Formula, Space group, Case, Theory, Volume [Å³/atom]
Fe11Mo6C5, "C2/m, monoclinic", -, GGA-PBE, 10.6
ordered Mg0.5Zn0.5O, "Pmm2, orthorhombic", Pmm2 ordering, r²SCAN, 11.8
Ti3TaSi2Ge2, "Pmmm, orthorhombic", +1.5% uniaxial strain parallel to [010], GGA-PBE, 15.9
GaIn3Te2S2, "P3m1, trigonal", -0.75% isotropic strain within the (0001) plane, PET-MAD-S 1.6+D3(BJ) (machine-learned potential), 29.1